We ran hybrid DFT (HSE06) on a Cu-for-Ga substitution in zinc-blende gallium monophosphide (F-43m, cubic) (charge -1, spin 1/2, about C1 symmetry, nucleus: Cu with 4 P at 2.29 to 2.30 Å, part of the defect and with the most spin) (remark: transition-metal guests' couplings missed their lab check; much of the isotropic part may be the PAW potential's error; the orbital term is left out, and may be large) and found that its isotropic ⁶³Cu hyperfine coupling a is -119 MHz.

We ran PBEsol on HSE06 geometries on Y on Hf's site next to interstitial Cu in monoclinic HfO2 (P21/c) (charge -1, spin 1/2, about C1 symmetry, nucleus: Cu with 3 O at 1.94 to 2.19 Å and 4 Hf at 2.57 to 2.75 Å, part of the defect and with the most spin) (remark: transition-metal guests' couplings missed their lab check; this charge is never the stable one) and found that its isotropic ⁶³Cu hyperfine coupling a is 1955 MHz and its axial ⁶³Cu hyperfine coupling b (A∥ = a + 2b) is 34.0 MHz.